Crystal  Space group  Functional  Energy of mixing from SnGe and SiGe in the Pmma structure [meV/atom]
ordered Sn0.25Si0.25Ge0.5  Pmm2, orthorhombic  GFN1-xTB (tight binding)  27.43